When the vacancy–Sn complex (v<sub>In</sub>–Sn<sub>In</sub>) in zinc-blende indium phosphide [#216] (charge -2, atom: P with 1 Sn at 2.49 Å and 2 In at 2.56 Å, 2.3 Å from the defect) is calculated with r2SCAN ΔSCF (remark: such values missed their lab check, which had only other elements; one k-point can split like atoms by about 0.3 eV), the P 2p core-level shift relative to the perfect crystal is -0.56 eV, the P 2p initial-state CLS vs. defect-free bulk is -0.54 eV and the final-state contribution to the P 2p core-level shift relative to the perfect crystal is -0.02 eV.
We ran CCSD(T)//ωB97X-D3(BJ) on gaseous GeCl2(OiPr) (name: dichloro(isopropoxo)germanium) (remark: not checked against measurements; the ion is at best metastable) and found that its ionization energy (adiabatic) is 7.77 eV.